{"formula": "Si-doped Σ3 (111)[1-10] symmetric tilt grain boundary of fcc Al", "case": "substituting for Al on the boundary plane, one solute atom per 0.83 nm²", "xc": "r²SCAN", "remark": "this method missed its lab check", "segregation energy relative to a substitutional site in bulk Al (negative = favorable segregation) [eV]": -0.04}